Simulation summary

* SbSiTe₃ (R3̄, No. 148), free holes: r²SCAN with spin–orbit coupling (remark: The undoped crystal's own electrons and holes change the coefficient by 10 μV/K or more up to 10¹⁸ per cm³ at 600 K and up to 10¹⁹ at 900 K, and the second set's often at heavier doping and lower temperature too. Those values hang on the gap, and on giving electrons and holes the same relaxation time. r2SCAN usually makes a gap too narrow. HSE06 gives these bands a gap of 0.66 eV) highest power factor over relaxation time (300 K) 7.1 ×10¹⁰ W/(m K² s), highest power factor over relaxation time (600 K) 20 ×10¹⁰ W/(m K² s), highest power factor over relaxation time (900 K) 35 ×10¹⁰ W/(m K² s)
* LiCaMgSiN₃ (C2/m, No. 12), electron carriers: r²SCAN with spin–orbit coupling highest power factor over relaxation time (300 K) 9.5 ×10¹⁰ W/(m K² s), highest power factor over relaxation time (600 K) 26 ×10¹⁰ W/(m K² s), highest power factor over relaxation time (900 K) 39 ×10¹⁰ W/(m K² s)
* Cu₂O (Imma, No. 74), free holes: r²SCAN with spin–orbit coupling (remark: The undoped crystal's own electrons and holes change the coefficient by 10 μV/K or more up to 10²⁰ per cm³ at 300 K, up to 10²¹ at 600 K and up to 10²¹ at 900 K, and the second set's often at heavier doping and lower temperature too. Those values, of which some even have their sign reversed, hang on the overlap, and on giving electrons and holes the same relaxation time. r2SCAN can close a real gap. HSE06 gives these bands a gap of 0.80 eV) highest power factor over relaxation time (300 K) 17 ×10¹⁰ W/(m K² s), highest power factor over relaxation time (600 K) 41 ×10¹⁰ W/(m K² s), highest power factor over relaxation time (900 K) 44 ×10¹⁰ W/(m K² s)
* AgAsS (Pnma), electrons: HSE06 with spin–orbit coupling highest power factor over relaxation time (with a coefficient of at least 100 microvolt per K, 300 K) 14 ×10¹⁰ W/(m K² s)
* SiSeS (P2₁/c, No. 14), free holes: r²SCAN with spin–orbit coupling highest power factor over relaxation time (300 K) 21 ×10¹⁰ W/(m K² s), highest power factor over relaxation time (600 K) 26 ×10¹⁰ W/(m K² s), highest power factor over relaxation time (900 K) 27 ×10¹⁰ W/(m K² s)
* HfOSe (P2₁3, No. 198), electron carriers: r²SCAN with spin–orbit coupling highest power factor over relaxation time (300 K) 15 ×10¹⁰ W/(m K² s), highest power factor over relaxation time (600 K) 36 ×10¹⁰ W/(m K² s), highest power factor over relaxation time (900 K) 49 ×10¹⁰ W/(m K² s)
* CuGaSeS (I2₁2₁2₁, No. 24), free holes: HSE06 with spin–orbit coupling highest power factor over relaxation time (with a coefficient of at least 100 microvolt per K, 300 K) 12 ×10¹⁰ W/(m K² s)
* weberite-type Y₃TaO₇ (C222₁, No. 20), free holes: HSE06 with spin–orbit coupling highest power factor over relaxation time (300 K) 6.3 ×10¹⁰ W/(m K² s), highest power factor over relaxation time (600 K) 16 ×10¹⁰ W/(m K² s), highest power factor over relaxation time (900 K) 22 ×10¹⁰ W/(m K² s)
* AuSbO3 (C2/m), holes: HSE06 with spin–orbit coupling highest power factor over relaxation time (300 K) 4.3 ×10¹⁰ W/(m K² s), highest power factor over relaxation time (600 K) 12 ×10¹⁰ W/(m K² s), highest power factor over relaxation time (900 K) 21 ×10¹⁰ W/(m K² s)
* Mg2HfZrN4 (P2/m), electrons: HSE06 with spin–orbit coupling highest power factor over relaxation time (300 K) 10 ×10¹⁰ W/(m K² s), highest power factor over relaxation time (600 K) 29 ×10¹⁰ W/(m K² s), highest power factor over relaxation time (900 K) 52 ×10¹⁰ W/(m K² s)
* BaGe₂P₂ (P4₂mc, No. 105), electron carriers: HSE06 with spin–orbit coupling highest power factor over relaxation time (300 K) 13 ×10¹⁰ W/(m K² s), highest power factor over relaxation time (600 K) 30 ×10¹⁰ W/(m K² s), highest power factor over relaxation time (900 K) 42 ×10¹⁰ W/(m K² s)
* Sn2O3 (C2/m), holes: r²SCAN with spin–orbit coupling highest power factor over relaxation time (300 K) 19 ×10¹⁰ W/(m K² s), highest power factor over relaxation time (600 K) 37 ×10¹⁰ W/(m K² s), highest power factor over relaxation time (900 K) 48 ×10¹⁰ W/(m K² s)
* Sr(OH)I (Pnma), electrons: HSE06 with spin–orbit coupling highest power factor over relaxation time (300 K) 2.3 ×10¹⁰ W/(m K² s), highest power factor over relaxation time (600 K) 6.3 ×10¹⁰ W/(m K² s), highest power factor over relaxation time (900 K) 16 ×10¹⁰ W/(m K² s)
* Ag₂SnTeSe₂ (Cmc2₁, No. 36), electron carriers: HSE06 with spin–orbit coupling highest power factor over relaxation time (with a coefficient of at least 100 microvolt per K, 900 K) 5.4 ×10¹⁰ W/(m K² s)
* Ta₃O₆N (Cm, No. 8), electron carriers: r²SCAN with spin–orbit coupling highest power factor over relaxation time (300 K) 5.3 ×10¹⁰ W/(m K² s), highest power factor over relaxation time (600 K) 10 ×10¹⁰ W/(m K² s), highest power factor over relaxation time (900 K) 13 ×10¹⁰ W/(m K² s)
* PtGeSe (Pca2₁, No. 29), electron carriers: r²SCAN with spin–orbit coupling (remark: The undoped crystal's own electrons and holes change the coefficient by 10 μV/K or more up to 10¹⁸ per cm³ at 600 K and up to 10¹⁹ at 900 K, and the second set's often at heavier doping and lower temperature too. Those values hang on the gap, and on giving electrons and holes the same relaxation time. r2SCAN usually makes a gap too narrow. HSE06 gives these bands a gap of 0.86 eV) highest power factor over relaxation time (300 K) 6.6 ×10¹⁰ W/(m K² s), highest power factor over relaxation time (600 K) 24 ×10¹⁰ W/(m K² s), highest power factor over relaxation time (900 K) 48 ×10¹⁰ W/(m K² s)